* Sc4Pd3Al in P4/mmm, tetragonal: r2SCAN orbital-resolved DOS at EF for Sc 3d (eV⁻¹ per Sc atom) 0.71, orbital-resolved DOS at EF for Pd 4d (eV⁻¹ per Pd atom) 0.21, orbital-resolved DOS at EF for Al 3p (eV⁻¹ per Al atom) 0.29
* Bi4F15 in R-3c, rhombohedral: r2SCAN orbital-resolved DOS at EF for Bi 6s (eV⁻¹ per Bi atom) 0.37, orbital-resolved DOS at EF for Bi 6p (eV⁻¹ per Bi atom) 0.044, orbital-resolved DOS at EF for F 2p (eV⁻¹ per F atom) 0.19